Computed values

r2SCAN+rVV10 predicts that the reaction O-SiH(NMe2)2* + NH3 → O-Si(NH2)(NMe2)2* + H2 (co-reactant's ligand exchange; following O-H* + SiH(NMe2)3 → O-SiH(NMe2)2* + HNMe2; the grafted Si is bonded to one O of the surface) on hydroxylated α-cristobalite SiO2(101) (single silanols, 4.9 OH/nm²) (1.63 nm² cell) has a ΔE_ZPE for the forward barrier from the adsorbed state of -0.05 eV, a ΔZPE‡ relative to the separated reactants of 0.04 eV, a ZPE contribution to the adsorption energy of the intact reactant of 0.09 eV and a ΔE_ZPE of reaction, separated products minus separated reactants of -0.17 eV.

HSE06 on r2SCAN geometries gives interstitial fluorine at the 90° Shockley partial with an carbon core in silicon carbide (SiC) (F-43m) (Burgers vector 1/6⟨112⟩, line along ⟨110⟩, glide plane (111), core structure: glide set, with the double-period reconstruction, one defect per 12.3 Å of line) (remark: not checked against measurements) a ground-state charge of the core-segregated defect with E_F at the middle of the band gap of 0.00 e, a stable q (bulk site, E_F − E_V = E_g/2) of 1 e, a charge transition level ε(+1/0) at the dislocation core, relative to the bulk VBM of 1.07 eV, a charge transition level ε(0/-1) at the dislocation core, relative to the bulk VBM of 1.93 eV and a +1/-1 charge-state transition energy in the bulk crystal, away from the dislocation, referenced to the bulk valence band edge of 1.15 eV.

DFT-PBEsol gives Al diffusion along the Σ13 (510)[001] symmetric tilt grain boundary in fcc Cu (remark: the same calculation in r2SCAN missed its lab check) a segregation energy referenced to the solute's lowest-energy site in bulk Cu (negative values favor segregation) of -0.25 eV.

LAK on r2SCAN geometries predicts that a metal with a share of the trapped electrons at an O vacancy holding one H (charge -1; with two electrons trapped on metals) in amorphous InGaO_x (In/Ga = 2/1) (remark: such values missed their lab check; a learned potential made the glass; most sites may ionize in a larger cell; some sites aren't minima in HSE06; some sites include a lasting rearrangement of the glass; most sites are probably less stable than at charge +1) has a site-averaged magnitude of the ⁷¹Ga NMR quadrupolar coupling C_Q (16 such Ga sites) of 18.6 MHz, a minimum magnitude of C_Q(⁷¹Ga) over 16 such Ga sites of 9.9 MHz, a magnitude of the strongest ⁷¹Ga NMR quadrupolar coupling C_Q among 16 such Ga sites of 31.1 MHz, a 1σ spread in the absolute ⁷¹Ga quadrupole coupling constant C_Q across 16 sites where the atom is Ga of 5.7 MHz, a mean absolute ⁷¹Ga quadrupolar coupling constant C_Q for the 11 GaO_3 sites of 19.2 MHz and a mean absolute ⁷¹Ga quadrupolar coupling constant C_Q for the 4 GaO_4 sites of 18.1 MHz.

hybrid DFT (HSE06) predicts that Mg_Al–Ti_Al in w-aluminum nitride (charge +1, spin 1/2, about Cs symmetry, nucleus: Al with 4 N at 1.89 Å, 2.87 Å from the atom with the most spin) (remark: rough, as it's sensitive to the k-mesh; the isotropic part lacks core polarization) has an aluminum-27 A-tensor principal value closest to zero of 8.16 MHz, a principal ²⁷Al hyperfine coupling of second-largest magnitude of 8.18 MHz and a principal ²⁷Al hyperfine coupling of largest magnitude of 9.50 MHz.

rev-vdW-DF2 predicts that SiCl4 on the CO-modified CoSi2(111) slab (silicon termination, initial CO surface density 3.6 per nm²) (1.12 nm² cell) (remark: this method missed its lab check on clean surfaces) has an E_ad (negative = bound) of -0.47 eV and an adsorption energy difference from the bare surface (positive if weaker) of -0.07 eV.

r2SCAN on r2SCAN+rVV10 geometries gives an O atom (bonded to H and C, and to Al of the surface) of intact adsorbed hexafluoroacetylacetone (enol) on pristine Al(111) (coverage 0.91 per nm²) a ground-state Bader charge of O of -1.27 e, a Bader charge on core-ionised O, counting the hole's positive charge of -0.85 e and an adsorbate's uptake of Bader electrons in response to core ionisation (overstates the charge transfer) of 0.49.

B3LYP-D4/C-PCM with no outer waters predicts that the [TeF3(OH)2]⁻ anion in water (distorted square pyramidal, singlet) has a maximum harmonic frequency ω_max of 3748 cm⁻¹.